1. reaction Ni(tmeda)Cl* + Al(CH3)3Cl* → Ni(tmeda)(CH3)Cl* + Al(CH3)2Cl* on Al-terminated Ni2Al3(10-11), tmeda: tetramethylethylenediamine: harmonic transition-state theory on rev-vdW-DF2 (remark: this method missed its lab check on barriers) log10 of the forward rate constant in site⁻¹ s⁻¹ at 200 °C and unit coverages 0.7, log10 of the forward rate constant in site⁻¹ s⁻¹ at 300 °C and unit coverages 2.8, log10 of the forward rate constant in site⁻¹ s⁻¹ at 400 °C and unit coverages 4.2
2. the reaction CCN* → CN* + C* on Pt(111): harmonic transition-state theory on RPBE//rev-vdW-DF2 decadic logarithm of the forward rate coefficient in s⁻¹ at 200 °C -3.4, decadic logarithm of the forward rate coefficient in s⁻¹ at 300 °C -0.6, decadic logarithm of the forward rate coefficient in s⁻¹ at 400 °C 1.5, log10 of the reverse rate coefficient in s⁻¹ per surface site at 300 °C, for unit coverages of the reacting species 6.0
3. elementary step *HN(CH3)2 → *N(CH3)2 + *H on tetragonal-phase MoSi2(110) with mixed Mo/Si termination: harmonic transition-state theory on r2SCAN+rVV10//rev-vdW-DF2 (remark: the same calculation in rev-vdW-DF2 missed its lab check on barriers) decadic logarithm of the forward rate coefficient in s⁻¹ at 200 °C 0.2, decadic logarithm of the forward rate coefficient in s⁻¹ at 300 °C 2.6, decadic logarithm of the forward rate coefficient in s⁻¹ at 400 °C 4.3, log10 of the reverse rate coefficient in s⁻¹ per surface site at 300 °C, for unit coverages of the reacting species 3.4, log10 of the reactive sticking coefficient at 300 °C -2.7
4. CH3CH(CH3)OH* → CH3CH(CH2)OH* + H* over Mo(110) carrying 1.1 PhMe/nm², slab cell with a surface area of 1.75 nm²: harmonic transition-state theory on optB88-vdW//rev-vdW-DF2 (remark: the same calculation in rev-vdW-DF2 missed its lab check on clean surfaces' barriers; may be too fast, as any rise to the separated fragments isn't counted) decadic logarithm of the forward rate coefficient in s⁻¹ at 200 °C 4.9, decadic logarithm of the forward rate coefficient in s⁻¹ at 300 °C 6.2, decadic logarithm of the forward rate coefficient in s⁻¹ at 400 °C 7.1